Computed values

Within r²SCAN+U, orthorhombic Fe2RuO6 in #60 is found to have a formation energy of -1.38 eV per atom.
trigonal Eu3Hf3Sb4 in #162 was studied in r2SCAN, where its crystal density equals 8.46 g/cm³, its ΔE vs. competing phases equals 184 meV per atom, its cohesive energy (E_coh) equals 4.34 eV per atom and its electronic density of states at the Fermi level N(E_F) equals 0.55 per eV per atom.
hexagonal Cr2CAs in #194 was studied in r2SCAN, where its crystal density equals 6.64 g/cm³, its ΔE vs. competing phases equals 71 meV per atom, its cohesive energy (E_coh) equals 4.50 eV per atom and its electronic density of states at the Fermi level N(E_F) equals 0.41 per eV per atom.
Within r²SCAN+rVV10, MgGeBi2 in I-42d is found to have a rigidity modulus of 15 GPa and a Young's modulus of elasticity of 39 GPa.